DFT results

We ran DFT (PBEsol) on NiB4 in R-3m (+1% biaxial strain in the (0001) plane) and found that its density of states within about 0.2 eV of the Fermi energy is 0.180 states/eV per atom, its strain energy Es is 1.877 meV per atom and its mean in-plane normal stress in the tension-positive convention is 4.116 GPa.
We ran SevenNet-0 (machine-learned potential) on NiZrHf2 in P4/mmm, no. 123 (remark: without LO-TO splitting) and found that its highest Γ-point phonon frequency is 110 1/cm.
When WNbCrN3 in P3m1, no. 156 is calculated with DFT (PBEsol) (remark: not the ground state; doubtful), the formation energy per atom is -0.73 eV atom⁻¹.
When HfAgCsF6 in P312, no. 149 is calculated with DFT (r2SCAN) (remark: doubtful: two programs disagree under PBEsol), the unit-cell edge length c is 6.069 Å.
When GaIn5N6 in C222, no. 21 is calculated with DFT (PBEsol), the Debye temperature derived from elastic moduli is 397.9 K.
We ran DFT (LDA) on Al5P2As3 in I-4m2, no. 119 (ε_biax = +2% in the (110) plane) and found that its volume per atom is 21.8 A^3/atom.
We ran DFT (LDA) on Rh8PdPt in P4/m and found that its volume per atom is 13.5 A^3/atom.
We ran HSE12 on B4PAsSb2 in I-42m, no. 121 (biaxially strained by +3% in the (001) plane, cell otherwise fixed) and found that its calculated lowest direct band-gap energy E_dir is 1.531 eV.
We ran DFT (LDA) on Al3PAs2 in P6_3mc, no. 186 and found that its orientationally averaged effective hole mass (harmonic average) is 0.310 m_0.
We ran hybrid DFT (HSE06) on La4GeP in P4/mmm, no. 123 (remark: doubtful: it includes the strain energy of another functional's geometry) and found that its formation energy per atom is -0.88 eV atom⁻¹.
When BaNiPF in P4/nmm (+1.6% biaxial strain in the (001) plane) is calculated with BEEF-vdW, the volume per atom is 19.7 A^3/atom.
We ran hybrid DFT (HSE06) on GaSb3Se4Te2 in R3m, no. 160 (remark: doubtful: it includes the strain energy of another functional's geometry) and found that its formation energy per atom is -0.20 eV atom⁻¹.
When Ga4InN5 in I-4, no. 82 is calculated with PET-OMAD-S (machine-learned potential), the C44 is 118.4 GPa, the Poisson's ratio from the Hill-averaged bulk and shear moduli is 0.287, the Vickers hardness (empirical model) is 12.61 GPa, the longitudinal acoustic velocity (polycrystalline average) is 6.633 km/s, the polycrystalline transverse sound velocity is 3.625 km/s and the Debye temperature derived from elastic moduli is 524.0 K.
We ran DFT (PBEsol) on monoclinic copper germanium sulfide in Cc, no. 9 (biaxially strained by +1.5% in the (010) plane, cell otherwise fixed) and found that its minimum optical phonon frequency ω_min at the Γ point (imaginary modes negative) is 68.30 1/cm.
We ran r²SCAN+rVV10 on Mn3VSe8 in P-3m1 and found that its density of states within about 0.4 eV of the Fermi energy is 0.363 states/eV per atom, its spin polarisation near the Fermi level is 76.23 %, its largest normal-mode wavenumber at the simulation cell's Brillouin-zone center is 288.0 1/cm, its maximum site-projected spin moment is 3.413 μB and its MnSe2–VSe2 mixing energy (P-3m1 endmembers as reference) is 3.757 meV per atom.
When YHBrI in P6_3mc, no. 186 is calculated with HSE06+D3 (remark: without LO-TO splitting), the highest Γ-point phonon frequency is 1021 1/cm.